DFT results

According to r²SCAN, BeTiO3 (C2/m) has an average volume per atom of 9.1 Å³ per atom. At the r²SCAN level, Zn$_{3}$SbBr$_{3}$ (No. 6) shows a r2SCAN electronic dielectric constant of 4.95. At the r2SCAN+rVV10 level, Cs2CaSnCl6 (Fm-3m) shows a total magnetic moment per atom of 0.00 μ_B/atom. According to r²SCAN, UPt4Ge12 (Im-3) has a density ρ of 9.78 g/cm^3, an energy relative to competing phases of 20 meV atom⁻¹, an E$_{coh}$ of 4.72 eV atom⁻¹ and a DOS(E$_{F}$) of 0.51 per eV per atom. According to r2SCAN+rVV10, Ag$_{2}$ZnSnS$_{4}$ (AZTS) (No. 33) has a density ρ of 4.84 g/cm^3, an energy relative to competing phases of 12 meV atom⁻¹ and an E$_{coh}$ of 3.46 eV atom⁻¹. When Ag2ZnSnS4 (pirquitasite, I-4) is measured, the density is 4.822 g/cm³ (calculated from X-ray cell, X-ray diffraction). According to r²SCAN, intermetallic ReBe$_{12}$ (No. 139) has a computed band gap E$_{g}$ of 0.00 eV. According to HSE06, Er3CuSiS7 (P63) (remark: 4f levels left out) has a computed direct gap E$_{g}$^dir of 3.04 eV. According to r²SCAN, ThPtGa (P-62m) has a ΔE$_{f}$ of -1.14 eV atom⁻¹.